Relaxed structures from a DFT study of these cases:
- AlCl3 adsorbed on a full inhibitor layer of (dimethylamino)trimethylsilane (bound by SiMe3(NMe2) → SiC5H14N* + ½ H2; 2.0 per nm²) on bare Mo(110)
- the reaction AlCl3 → AlCl2* + Cl* at a full inhibitor layer of (dimethylamino)trimethylsilane (bound by SiMe3(NMe2) → SiC5H14N* + ½ H2; 2.0 per nm²) on bare Mo(110)
- the reaction AlCl3 → AlCl* + Cl* + Cl* at a full inhibitor layer of (dimethylamino)trimethylsilane (bound by SiMe3(NMe2) → SiC5H14N* + ½ H2; 2.0 per nm²) on bare Mo(110)
- AlCl3 adsorbed on a full inhibitor layer of (dimethylamino)trimethylsilane (bound by SiMe3(NMe2) → SiC5H14N* + ½ H2; 2.0 per nm²), less one molecule per cell, on bare Mo(110)
- the reaction AlCl3 → AlCl* + Cl* + Cl* at a full inhibitor layer of (dimethylamino)trimethylsilane (bound by SiMe3(NMe2) → SiC5H14N* + ½ H2; 2.0 per nm²), less one molecule per cell, on bare Mo(110)

They can include metastable forms and reference structures, such as a clean host or a free molecule. Learned potentials proposed many of the starting structures, and made any amorphous part.

A slab (AlC15Cl3H42Mo88N3Si3), relaxed in r2SCAN+rVV10 with the first 44 atoms held:
155
Lattice="12.9631 0 0 -6.1003 11.8623 0 0 0 27.5" pbc="T T F"
Mo 6.482 0 6
Mo 9.15 0.539 6
Mo 11.819 1.078 6
Mo 1.525 1.618 6
Mo 4.194 2.157 6
Mo 6.863 2.696 6
Mo 9.532 3.235 6
Mo -0.762 3.774 6
Mo 1.906 4.314 6
Mo 4.575 4.853 6
Mo 7.244 5.392 6
Mo -3.05 5.931 6
Mo -0.381 6.47 6
Mo 2.288 7.01 6
Mo 4.957 7.549 6
Mo 7.625 8.088 6
Mo -2.669 8.627 6
Mo 0 9.166 6
Mo 2.669 9.706 6
Mo 5.338 10.245 6
Mo -4.957 10.784 6
Mo -2.288 11.323 6
Mo 0 0 8.223
Mo 2.669 0.539 8.223
Mo 5.338 1.078 8.223
Mo 8.007 1.618 8.223
Mo 10.676 2.157 8.223
Mo 0.381 2.696 8.223
Mo 3.05 3.235 8.223
Mo 5.719 3.774 8.223
Mo 8.388 4.314 8.223
Mo -1.906 4.853 8.223
Mo 0.763 5.392 8.223
Mo 3.431 5.931 8.223
Mo 6.1 6.47 8.223
Mo 8.769 7.01 8.223
Mo -1.525 7.549 8.223
Mo 1.144 8.088 8.223
Mo 3.813 8.627 8.223
Mo 6.482 9.166 8.223
Mo -3.813 9.706 8.223
Mo -1.144 10.245 8.223
Mo 1.525 10.784 8.223
Mo 4.194 11.323 8.223
Mo 11.817 1.084 10.447
Mo 6.851 2.686 10.447
Mo -0.753 3.769 10.446
Mo 4.578 4.844 10.444
Mo 7.248 5.412 10.438
Mo -0.382 6.466 10.435
Mo 7.639 8.113 10.447
Mo 6.469 0.008 10.474
Mo 9.13 0.538 10.467
Mo 1.534 1.617 10.473
Mo 4.191 2.125 10.454
Mo 9.524 3.225 10.455
Mo 1.894 4.315 10.452
Mo -3.04 5.938 10.463
Mo 2.307 7.032 10.481
Mo 4.963 7.546 10.457
Mo -2.659 8.638 10.468
Mo -0.006 9.162 10.471
Mo 2.67 9.716 10.456
Mo 5.315 10.219 10.488
Mo -4.951 10.812 10.454
Mo -2.291 11.315 10.477
Mo 8.337 4.311 12.537
Mo 6.094 6.491 12.518
Mo 0.036 0.013 12.582
Mo 5.333 1.109 12.561
Mo 10.696 2.156 12.567
Mo 0.366 2.678 12.64
Mo 3.046 3.277 12.55
Mo 5.695 3.804 12.58
Mo -1.954 4.828 12.621
Mo 0.772 5.345 12.57
Mo 3.478 5.965 12.584
Mo -1.425 7.494 12.628
Mo 1.19 8.04 12.573
Mo 6.544 9.178 12.596
Mo -3.791 9.704 12.613
Mo 1.542 10.748 12.591
Mo 4.246 11.36 12.588
Mo 7.993 1.688 12.732
Mo 8.802 6.992 12.655
Mo -1.108 10.237 12.736
Mo 2.612 0.565 12.795
Mo 3.836 8.638 12.864
C 1.475 3.731 14.326
C 3.093 10.363 14.338
H 2.612 3.952 14.394
C 9.115 5.161 14.411
H 2.047 10.747 14.565
H 3.752 11.262 14.556
H 1.071 4.69 14.742
H 10.176 5.03 14.741
H 8.864 6.197 14.774
Al -2.618 8.708 14.811
H 4.076 5.805 14.896
H 6.192 7.011 14.921
H 10.49 2.671 15.004
H 5.684 4.185 15.081
Cl -1.075 6.971 15.143
H 4.646 0.718 15.215
H 10.07 0.968 15.234
N 2.583 1.137 15.245
N 8.414 2.292 15.165
N 4.277 7.883 15.199
H 6.219 8.755 15.224
H 4.253 2.445 15.256
Cl -0.861 10.177 15.329
H 2.577 6.644 15.412
C 9.804 1.983 15.525
C 3.656 6.6 15.546
C 5.714 7.821 15.492
H 12.323 1.208 15.558
C 3.971 1.464 15.64
Si 8.179 4.046 15.611
H 6.494 1.582 15.676
Si 1.486 2.496 15.723
H -4.869 11.408 15.664
H 7.776 0.382 15.81
Si 3.468 9.337 15.84
C 6.364 4.326 15.93
H -3.162 11.036 15.9
C 7.527 1.431 15.975
C -3.919 11.8 16.022
H 1.2 8.346 16.203
C -0.151 1.843 16.298
H 6.229 5.346 16.29
H 5.5 10.677 16.377
H -0.791 2.707 16.49
H 9.984 2.087 16.601
H 3.882 6.303 16.581
H 5.907 7.63 16.558
Cl -3.762 8.451 16.649
H 4.094 1.447 16.732
H 6.041 3.658 16.735
C 1.963 8.842 16.805
C 4.648 10.283 16.938
H 3.178 3.853 17
H 2.114 0.16 17.097
H 7.632 1.639 17.05
H -0.045 1.291 17.235
C 2.226 3.364 17.219
H 1.495 9.731 17.236
C 8.968 4.341 17.293
H 10.059 4.32 17.259
H 4.119 11.136 17.373
H 1.524 4.138 17.544
H 8.686 5.352 17.602
H 2.238 8.179 17.631
H 5.035 9.679 17.762
H 2.379 2.689 18.065
H 8.631 3.65 18.071

A slab (AlC15Cl3H42Mo88N3Si3), relaxed in r2SCAN+rVV10 with the first 44 atoms held:
155
Lattice="12.9631 0 0 -6.1003 11.8623 0 0 0 27.5" pbc="T T F"
Mo 6.482 0 6
Mo 9.15 0.539 6
Mo 11.819 1.078 6
Mo 1.525 1.618 6
Mo 4.194 2.157 6
Mo 6.863 2.696 6
Mo 9.532 3.235 6
Mo -0.762 3.774 6
Mo 1.906 4.314 6
Mo 4.575 4.853 6
Mo 7.244 5.392 6
Mo -3.05 5.931 6
Mo -0.381 6.47 6
Mo 2.288 7.01 6
Mo 4.957 7.549 6
Mo 7.625 8.088 6
Mo -2.669 8.627 6
Mo 0 9.166 6
Mo 2.669 9.706 6
Mo 5.338 10.245 6
Mo -4.957 10.784 6
Mo -2.288 11.323 6
Mo 0 0 8.223
Mo 2.669 0.539 8.223
Mo 5.338 1.078 8.223
Mo 8.007 1.618 8.223
Mo 10.676 2.157 8.223
Mo 0.381 2.696 8.223
Mo 3.05 3.235 8.223
Mo 5.719 3.774 8.223
Mo 8.388 4.314 8.223
Mo -1.906 4.853 8.223
Mo 0.763 5.392 8.223
Mo 3.431 5.931 8.223
Mo 6.1 6.47 8.223
Mo 8.769 7.01 8.223
Mo -1.525 7.549 8.223
Mo 1.144 8.088 8.223
Mo 3.813 8.627 8.223
Mo 6.482 9.166 8.223
Mo -3.813 9.706 8.223
Mo -1.144 10.245 8.223
Mo 1.525 10.784 8.223
Mo 4.194 11.323 8.223
Mo 11.816 1.086 10.446
Mo 1.902 4.296 10.445
Mo 4.577 4.845 10.442
Mo 7.245 5.414 10.441
Mo -0.372 6.456 10.443
Mo 7.631 8.108 10.443
Mo -2.663 8.634 10.447
Mo -4.959 10.815 10.441
Mo 6.475 0.01 10.476
Mo 9.131 0.54 10.467
Mo 1.533 1.619 10.474
Mo 4.194 2.121 10.458
Mo 6.848 2.688 10.451
Mo 9.522 3.223 10.454
Mo -0.748 3.769 10.453
Mo -3.045 5.937 10.462
Mo 2.3 7.02 10.496
Mo 4.959 7.544 10.454
Mo -0.003 9.16 10.479
Mo 2.671 9.711 10.453
Mo 5.314 10.218 10.486
Mo -2.284 11.323 10.466
Mo 3.039 3.278 12.55
Mo 8.339 4.306 12.546
Mo 6.102 6.495 12.515
Mo 0.031 0.015 12.572
Mo 5.343 1.105 12.573
Mo 10.692 2.148 12.568
Mo 5.702 3.79 12.582
Mo -1.994 4.8 12.635
Mo 0.691 5.345 12.646
Mo 3.47 5.949 12.567
Mo -1.48 7.494 12.614
Mo 1.219 8.089 12.606
Mo 6.542 9.169 12.593
Mo -3.811 9.745 12.555
Mo 1.542 10.745 12.601
Mo 4.241 11.349 12.588
Mo 8.001 1.684 12.744
Mo 0.371 2.692 12.653
Mo 8.84 6.98 12.683
Mo -1.102 10.241 12.711
Mo 2.61 0.544 12.792
Mo 3.845 8.642 12.868
C 1.54 3.643 14.378
H 2.675 3.87 14.427
C 9.129 5.126 14.437
C 3.112 10.352 14.354
Cl 0.108 6.959 14.556
H 2.047 10.674 14.583
H 3.718 11.286 14.56
Al -2.751 8.726 14.668
H 10.202 5.016 14.761
H 8.863 6.155 14.799
H 1.164 4.569 14.854
H 4.006 5.804 14.873
H 6.166 6.881 14.906
H 10.515 2.664 15.018
H 5.684 4.14 15.073
H 4.688 0.561 15.18
N 2.629 1.004 15.244
H 10.125 0.955 15.241
N 8.444 2.249 15.174
H 4.311 2.296 15.215
N 4.313 7.864 15.207
H 6.302 8.623 15.201
Cl -0.86 9.984 15.314
H 2.559 6.706 15.441
H 12.366 1.127 15.536
C 9.839 1.963 15.535
C 3.636 6.608 15.543
C 5.746 7.723 15.479
C 4.028 1.32 15.61
Si 8.186 3.998 15.62
H 6.536 1.501 15.68
Si 1.549 2.371 15.736
H -4.823 11.284 15.691
H 7.843 0.329 15.825
C 6.362 4.258 15.928
Si 3.587 9.361 15.852
C 7.571 1.373 15.984
H -3.112 10.916 15.953
C -3.875 11.682 16.046
H 5.688 10.656 16.166
C -0.103 1.74 16.292
H 6.217 5.263 16.324
H 1.323 8.482 16.448
H -0.728 2.615 16.486
H 5.941 7.519 16.543
H 10.013 2.064 16.613
H 3.871 6.28 16.567
Cl -3.4 8.086 16.642
H 4.172 1.31 16.7
H 6.042 3.561 16.71
C 4.879 10.307 16.813
H 3.252 3.696 17.03
C 2.156 8.957 16.965
H 2.152 0.072 17.114
H 7.666 1.589 17.059
H -0.023 1.172 17.222
C 2.303 3.201 17.248
C 8.942 4.282 17.319
H 10.034 4.278 17.307
H 4.411 11.189 17.26
H 1.773 9.882 17.406
H 1.605 3.967 17.598
H 8.64 5.283 17.641
H 5.317 9.719 17.623
H 2.474 8.308 17.786
H 2.466 2.508 18.078
H 8.603 3.573 18.08

A slab (AlC15Cl3H42Mo88N3Si3), relaxed in r2SCAN+rVV10 with the first 44 atoms held:
155
Lattice="12.9631 0 0 -6.1003 11.8623 0 0 0 27.5" pbc="T T F"
Mo 6.482 0 6
Mo 9.15 0.539 6
Mo 11.819 1.078 6
Mo 1.525 1.618 6
Mo 4.194 2.157 6
Mo 6.863 2.696 6
Mo 9.532 3.235 6
Mo -0.762 3.774 6
Mo 1.906 4.314 6
Mo 4.575 4.853 6
Mo 7.244 5.392 6
Mo -3.05 5.931 6
Mo -0.381 6.47 6
Mo 2.288 7.01 6
Mo 4.957 7.549 6
Mo 7.625 8.088 6
Mo -2.669 8.627 6
Mo 0 9.166 6
Mo 2.669 9.706 6
Mo 5.338 10.245 6
Mo -4.957 10.784 6
Mo -2.288 11.323 6
Mo 0 0 8.223
Mo 2.669 0.539 8.223
Mo 5.338 1.078 8.223
Mo 8.007 1.618 8.223
Mo 10.676 2.157 8.223
Mo 0.381 2.696 8.223
Mo 3.05 3.235 8.223
Mo 5.719 3.774 8.223
Mo 8.388 4.314 8.223
Mo -1.906 4.853 8.223
Mo 0.763 5.392 8.223
Mo 3.431 5.931 8.223
Mo 6.1 6.47 8.223
Mo 8.769 7.01 8.223
Mo -1.525 7.549 8.223
Mo 1.144 8.088 8.223
Mo 3.813 8.627 8.223
Mo 6.482 9.166 8.223
Mo -3.813 9.706 8.223
Mo -1.144 10.245 8.223
Mo 1.525 10.784 8.223
Mo 4.194 11.323 8.223
Mo 11.819 1.094 10.434
Mo 6.848 2.685 10.447
Mo -0.749 3.771 10.446
Mo 1.9 4.299 10.449
Mo 4.578 4.848 10.443
Mo 7.246 5.409 10.437
Mo -0.373 6.457 10.448
Mo 4.957 7.542 10.446
Mo 7.624 8.103 10.439
Mo -2.674 8.625 10.434
Mo -4.955 10.819 10.442
Mo 6.482 0 10.502
Mo 9.121 0.526 10.481
Mo 1.53 1.624 10.468
Mo 4.194 2.123 10.459
Mo 9.521 3.219 10.454
Mo -3.046 5.928 10.456
Mo 2.303 7.023 10.491
Mo 0.008 9.176 10.487
Mo 2.677 9.717 10.469
Mo 5.318 10.219 10.477
Mo -2.289 11.323 10.457
Mo 3.026 3.293 12.55
Mo 6.1 6.485 12.527
Mo 0.042 0.019 12.57
Mo 5.328 1.128 12.566
Mo 10.697 2.155 12.568
Mo 0.371 2.694 12.65
Mo 5.716 3.792 12.576
Mo 8.334 4.292 12.552
Mo -1.995 4.808 12.625
Mo 0.684 5.362 12.647
Mo 3.476 5.951 12.563
Mo -1.471 7.511 12.632
Mo 1.237 8.091 12.585
Mo 6.538 9.157 12.575
Mo -3.822 9.749 12.56
Mo 4.27 11.345 12.551
Mo 8.833 6.963 12.69
Mo -1.179 10.176 12.683
Mo 2.622 0.547 12.76
Mo 8.009 1.67 12.751
Mo 1.509 10.79 12.756
Mo 3.855 8.635 12.858
C 1.524 3.575 14.411
H 2.648 3.84 14.45
C 9.158 5.115 14.423
C 3.339 10.38 14.379
Cl 0.127 6.996 14.559
Al -2.908 8.547 14.586
H 4.107 11.197 14.558
H 10.236 5.023 14.738
H 2.373 10.877 14.657
H 8.896 6.167 14.755
Cl -0.004 10.448 14.847
H 1.123 4.484 14.896
H 3.917 5.739 14.92
H 6.101 6.727 14.871
H 10.589 2.665 14.981
H 4.846 0.706 15.067
H 4.339 2.413 15.104
H 5.76 4.215 15.136
N 2.764 0.986 15.193
H 10.176 0.958 15.236
N 8.513 2.265 15.21
N 4.303 7.789 15.229
H 6.316 8.47 15.151
C 5.735 7.593 15.449
H 12.479 0.88 15.473
C 4.141 1.42 15.508
C 9.919 1.975 15.523
H 2.517 6.694 15.507
Si 8.253 4.011 15.648
C 3.591 6.561 15.591
Si 1.588 2.254 15.727
H -4.492 11.133 15.694
H 6.642 1.47 15.78
H -2.739 10.93 15.812
Si 3.678 9.327 15.871
H 7.994 0.362 15.961
C 6.434 4.257 15.999
C -3.564 11.618 15.991
C 7.684 1.399 16.072
C -0.003 1.466 16.259
H 5.875 10.434 16.294
H 1.368 8.537 16.448
H -0.68 2.273 16.547
H 6.298 5.228 16.476
H 5.958 7.38 16.507
H 4.322 1.423 16.593
H 10.128 2.088 16.594
H 3.836 6.234 16.613
H 6.112 3.504 16.723
Cl -2.79 8.236 16.711
C 5.004 10.158 16.894
C 2.206 9.007 16.96
H 0.15 0.835 17.138
H 7.787 1.667 17.135
H 3.19 3.641 17.081
H -3.582 11.841 17.068
C 2.281 3.068 17.277
C 9.063 4.326 17.318
H 10.153 4.301 17.274
H 4.596 11.08 17.319
H 1.844 9.953 17.371
H 8.789 5.341 17.621
H 1.531 3.766 17.662
H 5.344 9.534 17.724
H 2.504 8.374 17.801
H 2.497 2.353 18.076
H 8.733 3.647 18.109

A slab (C15H42Mo88N3Si3), relaxed in r2SCAN+rVV10 with the first 44 atoms held:
151
Lattice="12.9631 0 0 -6.1003 11.8623 0 0 0 25" pbc="T T F"
Mo 6.482 0 6
Mo 9.15 0.539 6
Mo 11.819 1.078 6
Mo 1.525 1.618 6
Mo 4.194 2.157 6
Mo 6.863 2.696 6
Mo 9.532 3.235 6
Mo -0.762 3.774 6
Mo 1.906 4.314 6
Mo 4.575 4.853 6
Mo 7.244 5.392 6
Mo -3.05 5.931 6
Mo -0.381 6.47 6
Mo 2.288 7.01 6
Mo 4.957 7.549 6
Mo 7.625 8.088 6
Mo -2.669 8.627 6
Mo 0 9.166 6
Mo 2.669 9.706 6
Mo 5.338 10.245 6
Mo -4.957 10.784 6
Mo -2.288 11.323 6
Mo 0 0 8.223
Mo 2.669 0.539 8.223
Mo 5.338 1.078 8.223
Mo 8.007 1.618 8.223
Mo 10.676 2.157 8.223
Mo 0.381 2.696 8.223
Mo 3.05 3.235 8.223
Mo 5.719 3.774 8.223
Mo 8.388 4.314 8.223
Mo -1.906 4.853 8.223
Mo 0.763 5.392 8.223
Mo 3.431 5.931 8.223
Mo 6.1 6.47 8.223
Mo 8.769 7.01 8.223
Mo -1.525 7.549 8.223
Mo 1.144 8.088 8.223
Mo 3.813 8.627 8.223
Mo 6.482 9.166 8.223
Mo -3.813 9.706 8.223
Mo -1.144 10.245 8.223
Mo 1.525 10.784 8.223
Mo 4.194 11.323 8.223
Mo -0.759 3.77 10.44
Mo 4.57 4.835 10.447
Mo 7.242 5.406 10.449
Mo 7.627 8.11 10.444
Mo 6.487 0.022 10.464
Mo 9.137 0.539 10.474
Mo 11.826 1.088 10.453
Mo 1.529 1.623 10.466
Mo 4.192 2.13 10.466
Mo 6.853 2.691 10.458
Mo 9.533 3.225 10.46
Mo 1.899 4.302 10.459
Mo -3.049 5.933 10.453
Mo -0.377 6.458 10.458
Mo 2.31 7.026 10.482
Mo 4.954 7.541 10.464
Mo -2.675 8.623 10.458
Mo 0 9.169 10.457
Mo 2.673 9.71 10.457
Mo 5.313 10.22 10.488
Mo -4.947 10.8 10.464
Mo -2.288 11.319 10.453
Mo 8.354 4.31 12.548
Mo 6.088 6.484 12.516
Mo 0.017 0.007 12.583
Mo 5.356 1.084 12.58
Mo 10.717 2.16 12.563
Mo 3.024 3.276 12.592
Mo 5.694 3.789 12.59
Mo -1.932 4.887 12.629
Mo 0.723 5.393 12.585
Mo 3.428 5.943 12.59
Mo 8.809 6.985 12.643
Mo -1.498 7.571 12.589
Mo 1.115 8.046 12.594
Mo 6.531 9.17 12.594
Mo -3.793 9.673 12.596
Mo -1.11 10.207 12.576
Mo 1.526 10.759 12.597
Mo 4.257 11.346 12.595
Mo 2.66 0.489 12.715
Mo 8.021 1.693 12.735
Mo 0.42 2.657 12.678
Mo 3.794 8.632 12.841
C 3.063 10.381 14.335
C 9.225 5.211 14.394
H 2.07 10.932 14.515
C 1.592 3.234 14.554
H 2.687 3.565 14.6
H 3.825 11.159 14.637
H 10.313 5.096 14.687
H 8.974 6.252 14.748
H 4.178 5.784 14.9
H 4.902 0.222 14.993
H 10.633 2.641 15.025
H 1.106 4.103 15.033
N 2.821 0.571 15.122
H 6.11 7.361 15.066
H 4.442 1.936 15.172
N 8.538 2.351 15.228
H 5.821 4.039 15.158
N 4.06 7.866 15.224
H 10.137 0.965 15.308
H 2.546 6.4 15.303
H -2.815 10.384 15.323
H 12.536 0.443 15.39
H 0.827 8.022 15.379
H 5.802 9.054 15.424
H -4.543 10.751 15.418
C 4.206 0.918 15.494
C 3.61 6.505 15.521
C 9.922 1.998 15.573
Si 8.319 4.11 15.62
C 5.459 8.036 15.637
C -3.552 11.1 15.707
H 6.601 1.728 15.773
Si 1.655 1.816 15.753
Si 3.019 9.2 15.76
H 7.838 0.475 15.893
C 6.504 4.419 15.929
H 6.334 5.492 16.013
C 7.631 1.534 16.057
C 0.054 0.979 16.214
C 1.312 8.591 16.18
H 0.665 9.451 16.382
H 4.368 0.832 16.578
H -0.636 1.755 16.555
H 10.119 2.125 16.647
H 3.795 6.226 16.57
H 5.587 7.833 16.711
H -3.47 11.127 16.805
H 6.219 3.965 16.885
H 0.211 0.288 17.047
H 7.76 1.743 17.13
H 1.335 7.964 17.077
H 4.698 10.497 17.088
H 3.269 3.033 17.247
C 9.119 4.427 17.298
H 10.21 4.425 17.251
C 3.738 10.015 17.288
C 2.345 2.466 17.384
H 8.813 5.426 17.623
H 3.05 10.792 17.636
H 1.608 3.148 17.821
H 2.535 1.678 18.118
H 8.807 3.725 18.076
H 3.876 9.31 18.112

A slab (AlC15Cl3H42Mo88N3Si3), relaxed in r2SCAN+rVV10 with the first 44 atoms held:
155
Lattice="12.9631 0 0 -6.1003 11.8623 0 0 0 27.5" pbc="T T F"
Mo 6.482 0 6
Mo 9.15 0.539 6
Mo 11.819 1.078 6
Mo 1.525 1.618 6
Mo 4.194 2.157 6
Mo 6.863 2.696 6
Mo 9.532 3.235 6
Mo -0.762 3.774 6
Mo 1.906 4.314 6
Mo 4.575 4.853 6
Mo 7.244 5.392 6
Mo -3.05 5.931 6
Mo -0.381 6.47 6
Mo 2.288 7.01 6
Mo 4.957 7.549 6
Mo 7.625 8.088 6
Mo -2.669 8.627 6
Mo 0 9.166 6
Mo 2.669 9.706 6
Mo 5.338 10.245 6
Mo -4.957 10.784 6
Mo -2.288 11.323 6
Mo 0 0 8.223
Mo 2.669 0.539 8.223
Mo 5.338 1.078 8.223
Mo 8.007 1.618 8.223
Mo 10.676 2.157 8.223
Mo 0.381 2.696 8.223
Mo 3.05 3.235 8.223
Mo 5.719 3.774 8.223
Mo 8.388 4.314 8.223
Mo -1.906 4.853 8.223
Mo 0.763 5.392 8.223
Mo 3.431 5.931 8.223
Mo 6.1 6.47 8.223
Mo 8.769 7.01 8.223
Mo -1.525 7.549 8.223
Mo 1.144 8.088 8.223
Mo 3.813 8.627 8.223
Mo 6.482 9.166 8.223
Mo -3.813 9.706 8.223
Mo -1.144 10.245 8.223
Mo 1.525 10.784 8.223
Mo 4.194 11.323 8.223
Mo 11.806 1.087 10.445
Mo 4.204 2.155 10.41
Mo -0.746 3.77 10.449
Mo 1.905 4.302 10.445
Mo -0.379 6.454 10.396
Mo 4.969 7.548 10.441
Mo -2.674 8.623 10.431
Mo 9.126 0.529 10.474
Mo 1.526 1.615 10.474
Mo 6.868 2.711 10.474
Mo 9.539 3.255 10.471
Mo 4.576 4.842 10.457
Mo 7.269 5.4 10.498
Mo 9.898 5.91 10.484
Mo 2.297 7.02 10.465
Mo 7.628 8.105 10.45
Mo 0.028 9.194 10.466
Mo 2.679 9.718 10.476
Mo 5.327 10.241 10.468
Mo -4.973 10.793 10.451
Mo -2.296 11.319 10.469
Mo 0.363 11.854 10.46
Mo 8.051 1.672 12.546
Mo -1.418 7.556 12.517
Mo 2.695 0.605 12.584
Mo 5.341 1.054 12.588
Mo 10.698 2.189 12.568
Mo 3 3.25 12.595
Mo 5.673 3.757 12.592
Mo -1.955 4.881 12.647
Mo 0.764 5.373 12.593
Mo 3.487 5.962 12.566
Mo 6.135 6.449 12.554
Mo 1.177 8.072 12.591
Mo 6.445 9.087 12.58
Mo 4.2 11.385 12.623
Mo 6.845 11.85 12.61
Mo 0.366 2.733 12.67
Mo 8.844 7.022 12.726
Mo 3.824 8.567 12.686
Mo -3.848 9.72 12.652
Mo -1.169 10.173 12.658
Mo 8.354 4.31 12.843
Mo 1.592 10.77 12.763
C 1.438 3.834 14.366
C 9.52 5.413 14.438
H 2.566 3.709 14.548
H 1.333 4.972 14.504
Cl -4.541 11.314 14.527
H 9.388 6.562 14.593
Al -2.515 8.622 14.582
C 2.901 11.042 14.624
Cl -0.345 11.447 14.632
H 7.436 1.544 14.748
H -2.342 5.289 14.67
H 3.991 11.361 14.693
H 5.518 2.937 14.848
H 6.225 8.397 14.805
H 4.711 6.452 15.077
N 4.113 8.472 15.067
H 8.519 0.003 15.152
N 7.504 3.582 15.204
H 0.912 8.038 15.186
H 5.569 10.019 15.199
H 9.048 2.143 15.289
H 2.977 6.704 15.339
C 7.972 2.223 15.44
H 5.683 4.644 15.356
C 5.468 8.952 15.403
C 6.074 3.641 15.505
H 3.125 1.764 15.586
H 11.681 2.199 15.615
C 3.971 7.095 15.57
H 6.888 6.646 15.773
Si 2.866 9.581 15.756
Si 8.551 4.841 15.906
H 0.01 1.06 15.959
C 1.279 8.648 16.022
Si 0.843 3.409 16.123
H -0.59 5.43 16.147
C -0.41 2.023 16.252
H 0.477 9.348 16.267
H 7.718 1.861 16.449
H 5.854 3.32 16.533
H 5.719 8.762 16.454
C 7.481 6.202 16.573
C 3.015 1.828 16.673
H 4.135 7.041 16.656
Cl -2.516 8.616 16.727
C 0.121 4.974 16.843
H 1.393 7.98 16.881
H 2.537 0.898 17.017
H 10.327 3.421 16.964
H 0.913 5.708 17.015
H 8.115 6.991 16.985
H 4.022 1.855 17.107
N 2.273 3.022 17.051
H -0.742 1.949 17.293
C 9.58 4.142 17.294
H 6.807 5.852 17.358
C 3.426 10.1 17.474
H 4.309 10.742 17.454
H -0.397 4.803 17.788
H 10.107 4.969 17.777
H 2.619 10.666 17.949
H 8.95 3.663 18.049
H 3.639 9.246 18.123
C 2.198 3.145 18.498
H 1.679 4.06 18.784
H 3.208 3.183 18.921
H 1.681 2.295 18.973
